Calculated properties

When the step in which adsorbed NH3 and adsorbed O react to give adsorbed NH2 and adsorbed OH on Ni/Si-terminated NiSi(111) is calculated with optB88-vdW//rev-vdW-DF2 (remark: the same calculation in rev-vdW-DF2 missed its lab check), the activation barrier with respect to the separately adsorbed reactants is 0.62 eV.
We ran PBE0-D3(BJ) on gaseous [Cu(NEt2)]2 and found that its interatomic distance between the central copper atom and the nitrogen atom of the ligand is 2.004 angstrom, its IAO partial charge of the central Cu atom is 0.53 e, its q_Bader(Cu), central atom is 0.48 e and its separation of the two central atoms is 2.270 angstrom.
We ran rev-vdW-DF2 on the dissociation of adsorbed HCl into adsorbed Cl and H on Si-terminated Mo5Si3(110) (remark: not checked against measurements) and found that its reaction energy at infinite separation of the adsorbed species is -1.91 eV.
We ran HSE06 ΔSCF on r2SCAN+rVV10 geometries on a surface O atom (bonded to H and 2 Zn, and to Si of the adsorbate; 1.7 Å below the adsorbate-free surface's top heavy atom) beside intact adsorbed SiCl4 on amorphous InGaZnO4 bearing 6.9 OH groups per square nanometer (surface coverage 0.86 nm⁻²) (remark: its lab check passed, but had no case like this; one small patch, and a learned potential made the glass; the surface is metastable, as it has a lower form; at best metastable, as a reacted form is lower) and found that its BE(O 1s) relative to E_vac of the surface prior to adsorption (single-line experimental calibration) is 537.53 eV and its ΔEB(O 1s) relative to the substrate line is 3.00 eV.
When gaseous AlEt (name: ethylaluminium) is calculated with ωB97M-V without VV10//ωB97X-D3(BJ) (remark: not checked against measurements), the isotropic static electronic polarizability is 10.8 Å³.
We ran harmonic transition-state theory on optB88-vdW//rev-vdW-DF2 on Ir–CH2CHCH bond cleavage in adsorbed Ir(CH2CHCH), giving Ir* + CH2CHCH*, on Ir(111) (remark: the same calculation in rev-vdW-DF2 missed its lab check on barriers; the saddle has no imaginary mode on a rigid slab) and found that its log10(kf/s⁻¹) at 200 °C is 3.0, its log10(kf/s⁻¹) at 300 °C is 4.6, its log10(kf/s⁻¹) at 400 °C is 5.7 and its log10 of the reverse rate constant in s⁻¹ at 300 °C, per site at unit coverages is 6.7.
When thermal ALD of Rh on Rh(111) from Rh(acac)(CO)2, then H2O2 (doses: 10 Pa for 2 s then 100 Pa for 10 s, with 5 s purges, acac: acetylacetonate) is calculated with a mean-field microkinetic model on optB88-vdW//rev-vdW-DF2 (worse than guessing on published processes) (remark: this model missed its lab check; the model has no sink for the precursor's carbon, so any that stays limits growth; no sign that the precursor is stable; saturation is unsure, as dense layers rebuild the surface), the upper bound of the ALD temperature window, 50–400 °C scan is 225 °C.
We ran PBEsol (partly with r2SCAN force constants) + Boltzmann transport (3- and 4-phonon and isotope scattering) on diamond-cubic germanium (RTA solution of the Boltzmann transport equation at 300 K) (remark: the host's gap nearly or wholly closes in this functional) and found that its phonon frequency f_10 at 10% of the accumulated κph is 0.51 THz, its phonon frequency f_50 at 50% of the accumulated κph is 1.4 THz and its phonon frequency f_90 at 90% of the accumulated κph is 3.6 THz.
When butylphosphonic acid adsorbed on bare cubic TaN(100), distorted (surface cell area 1.54 nm², p = 10 Pa) is calculated with transition-state theory on optB88-vdW//r2SCAN+rVV10 (remark: not checked against measurements; a structure isn't fully relaxed; its electronic state is in doubt; the adsorbed molecule has all but reacted; the ideal slab's distortion is peculiar to this cell), the log10 of the equilibrium fractional coverage of the molecular (non-dissociated) precursor state at 250 °C, ignoring its reactions is 0.0.
When an O atom (bonded to 3 In and 1 Zn at 2.06 to 2.38 Å) in amorphous In-Ga-Zn oxide (In:Ga:Zn = 4:1:1) (defect-free, quenched sample 3) is calculated with r²SCAN (remark: such values missed their lab check; a learned potential made the glass; the sign means little, as η is near 1), the nuclear quadrupole coupling constant C_Q of ¹⁷O is 3.42 MHz and the η (EFG) is 0.91.
When interstitial H (charge 0; as H on metal; nearest metals Zn at 1.9 Å, Ga at 2.2 Å, Ga at 2.8 Å, Ga at 2.9 Å and Ga at 3.0 Å) in amorphous Ga-Zn oxide (Ga:Zn = 5:1) is calculated with r²SCAN (remark: not checked against measurements; a learned potential made the glass; this form is never the stable one in HSE06), the standard deviation σ of the entire In, Ga and H hyperfine pattern in ESR is 21.4 mT, the RMS field spread σB of the whole In, Ga and H EPR hyperfine pattern about its center of gravity (largest single-nucleus contribution excluded) is 4.1 mT and the effective fraction of the ~170-atom cell over which the spin is delocalised (participation ratio) is 0.024.
We ran LC-ωPBE-D3(BJ)/SMD//B3LYP-D4 on Si-N bond scission by aqueous HF in Si(NH2)2F-NHSiH3 (a model cluster for Si3N4) (plus 3 explicit H2O, etchant conc. 1 M, proceeding associatively) (remark: this method missed its lab check; in ωB97M-V/SMD it lies below a neighboring minimum, so is no barrier from that side) and found that its free energy of the H-transfer transition state TS4 relative to the isolated reactants at 25 °C is -46.9 kJ/mol.